Formula & Symmetry & Case & Functional & Remark & Result \\
\hline
orthorhombic BaBF5 & Pmn2_1 & hole-type charge carriers & r²SCAN + SOC & The holes are so heavy that they may hop rather than move in bands, which the calculation assumes & Seebeck coefficient at 600 K (doping 1e+18 per cm³) 865 μV/K; Seebeck coefficient at 600 K (doping 1e+19 per cm³) 667 μV/K; Seebeck coefficient at 600 K (doping 1e+20 per cm³) 468 μV/K; Seebeck coefficient at 600 K (doping 1e+21 per cm³) 267 μV/K \\
orthorhombic ordered Sr0.25Ca0.75Te & Cmmm & hole-type charge carriers & HSE06 + SOC & - & Seebeck coefficient at 600 K (doping 1e+18 per cm³) 538 μV/K; Seebeck coefficient at 600 K (doping 1e+19 per cm³) 342 μV/K; Seebeck coefficient at 600 K (doping 1e+20 per cm³) 160 μV/K; Seebeck coefficient at 600 K (doping 1e+21 per cm³) 48 μV/K \\
koechlinite (MoBi2O6) & - & hole-type charge carriers & r²SCAN + SOC & - & Seebeck coefficient at 600 K (doping 1e+18 per cm³) 722 μV/K; Seebeck coefficient at 600 K (doping 1e+19 per cm³) 524 μV/K; Seebeck coefficient at 600 K (doping 1e+20 per cm³) 328 μV/K; Seebeck coefficient at 600 K (doping 1e+21 per cm³) 146 μV/K \\
rhombohedral CuAsO3 & R-3 & negative charge carriers (e⁻) & HSE06 + SOC & - & Seebeck coefficient at 600 K (doping 1e+18 per cm³) -407 μV/K; Seebeck coefficient at 600 K (doping 1e+19 per cm³) -217 μV/K; Seebeck coefficient at 600 K (doping 1e+20 per cm³) -72 μV/K \\